First-principles data

[RPBE ΔSCF on r2SCAN+rVV10 geometries] TiN(111), with a full layer of O in the places of the next N, and H on one O in three, B atom (bonded to 3 Cl, and to O of the surface) of intact adsorbed BCl3, coverage 1.08 per nm² (remark: not checked against measurements; an idealized termination): work-function-corrected B 1s binding energy shift vs. B with 3 bonded Cl neighbours in BCl3 vapour (Φ of the adsorbate-free surface added) = -3.48 eV